Simulation summary

Within r2SCAN-L, Au2 Ca1 Mg2 in I4/mmm is found to have an average DOS within approximately ±0.4 eV of the Fermi level of 0.440 states/eV per atom.
Within HSEsol, the (110) surface of In2AsSb in Pmc21 (15.4 Å film) is found to have an E_vac − E_CBM of 4.21 eV.
Mo1 N3 Ta2 (010) in Pmc21 (8.9 Å thick film) was studied in HISS (remark: doubtful: it includes the strain energy of another functional's geometry), where its surface energy σ equals 3.22 J m⁻².
Within MACE-MPA-0 (machine-learned potential), Al5 N6 Sc1 in P31m is found to have a lowest zone-centre optic mode frequency (negative when imaginary) of 204.5 cm^-1.
Within PBEsol+SOC, substitutional Sn on the Fe site in epsilon-iron monosilicide (dopant: Sn, 6.25%) is found to have a total magnetization of the cell of 2.005 μ_B, a maximum local spin moment of 0.356 μ_B and a largest absolute orbital contribution to an atom's magnetic moment of 0.008 μ_B.
In1 Pd6 Zr1 in P4/mmm was studied in r2SCAN-L (remark: doubtful: the average over energy may be far from the value at the Fermi level itself, and can even change the other way), where its average DOS within approximately ±0.4 eV of the Fermi level equals 0.391 states/eV per atom.
Pd3 Pt5 (110) in P4/mmm (5.9 Å thick film) was studied in DFT-r2SCAN, where its surface energy σ equals 1.98 J m⁻².
A neutral Sn antisite on the Se site in Cu2 S2 Se1 Sn1 in Cm (supercell size: 36 atoms, reference: pure elements) was studied in DFT (LDA) (remark: doubtful: it includes the strain energy of another functional's geometry), where its E_f equals 0.64 eV.
Within HSEsol, Ir1 Ru2 Si3 (110) in P4/mmm (6.3 Å thick film) (remark: doubtful: it includes the strain energy of another functional's geometry) is found to have a surface energy σ of 1.45 J m⁻².
Substitutional Fe on the Co site in Ca1 Co1 Ge2 Ni1 in I-4m2 (1 in every 5 substituted) was studied in DFT-PBEsol, where its unit-cell parameter a equals 3.950 angstrom, its c lattice constant equals 10.16 angstrom, its doped-site bond distance d_avg, averaged over the 4 nearest neighbours equals 2.324 angstrom and its relative change in volume per atom equals 0.003 %.
Ag1 Au2 Zn4 (0001) in R-3m (6.9 Å thick film) was studied in DFT-r2SCAN, where its surface energy σ equals 1.01 J m⁻².
Sc2Ge2Se5 in Cm was studied in DFT-r2SCAN, where its mean atomic volume equals 23.9 Å3/atom.
Within DFT-HSE06, In3 Ni1 (100) in P42/mnm (10.1 Å thick film) is found to have a calculated band gap of 0.00 eV.
Within DFT-PBEsol, a (010)-oriented slab of As1 Ir1 Te1 (ca. 12 Å thick, outermost tellurium exchanged for selenium) is found to have an E_vac − E_CBM of 4.64 eV.
Within SevenNet-0 (machine-learned potential), Au1 Cu1 Si1 (110) in F-43m (10.1 Å thick film) is found to have a surface energy σ of 0.62 J m⁻².
Ag substituting for Au in YAuSi in P31m (1 in 9) was studied in DFT-r2SCAN, where its unit-cell parameter a equals 7.005 angstrom, its c lattice constant equals 4.161 angstrom, its doped-site bond distance d_avg, averaged over the 12 nearest neighbours equals 3.037 angstrom and its relative change in volume per atom equals 0.175 %.